We ran rev-vdW-DF2 on a sheet of Ag2WSe4 and found that its electron affinity χ is 4.13 eV.